Calculated properties

| compound | space group | system | method | remark | result |
|---|---|---|---|---|---|
| Fe(BF$_{4}$)F | C2/c | - | r2SCAN+U | - | net magnetic moment μ 0.00 μB per atom |
| TiSi$_{2}$O$_{5}$ | P$\bar{1}$ | - | r2SCAN+U | - | calculated density 3.00 g/cm3; energy above the lowest-energy combination of other phases 83 meV per atom |
| LiCdZnInTe$_{4}$ | I$\bar{4}$ | light: lamp, lifetime: 1, gap: HSE06, bands: semilocal, shift: -0.07 | AMSET (on r2SCAN's bands) | with an input set by hand | electron mobility in the cell 280.0 cm²/Vs; hole mobility μ$_{p}$ in the solar cell 39.9 cm²/Vs |
| ScTi$_{2}$N (021) surface | Cmmm | - | DFT-r2SCAN | - | surface energy 1.93 J m⁻² |
| TaRh$_{3}$Si | Pnma | - | DFT-r2SCAN | - | V/N 14.6 A^3/atom |
| Ba$_{2}$GeSiP$_{4}$ | Pbca | - | DFT-r2SCAN | - | calculated density 4.08 g/cm3; energy above the lowest-energy combination of other phases 84 meV per atom; cohesive energy of the solid 4.03 eV atom⁻¹ |
| CuSiP$_{2}$ | I$\bar{4}$2d | - | derived from VASP (r2SCAN) and from the RPA on formation and cohesion (on r2SCAN's orbitals) | - | abs(ΔE$_{f}$(RPA) − ΔE$_{f}$(DFT)) 0.07 eV atom⁻¹ |
| Ba$_{2}$SrCu$_{3}$O$_{7}$ (010) surface | Pmmm | - | DFT-r2SCAN | - | surface energy 0.92 J m⁻² |